r²SCAN predicts that V_O with added S near the a-Al$_{2}$O$_{3}$/a-InGaZnO$_{4}$ interface (a-Al$_{2}$O$_{3}$ side of interface 1, d = 2.0 Å) (remark: one site in one model; shallow levels aren't counted) has a stable charge with the Fermi level at the VBM of amorphous InGaZnO4 of 2 e and a stable charge with the Fermi level at the CBM of amorphous InGaZnO4 of 0.00 e.
transition-state theory on ωB97M-V//r²SCAN+rVV10 gives trimethylaluminium adsorbed on a full inhibitor layer of (dimethylamino)trimethylsilane (bound by SiMe3(NMe2) + H* → SiC3H9* + C2H7N; 2.7 per nm²), less one molecule per cell, on amorphous Al2O3 with 7.2 OH per nm² (1.11 nm² cell, gas at 10 Pa) (remark: not checked against measurements; one patch of a glass that a learned potential made; the slab has a lower form; with estimated vibrations) a log10 of the equilibrium fractional coverage by the intact molecule, ignoring reactions (250 °C) of 0.0.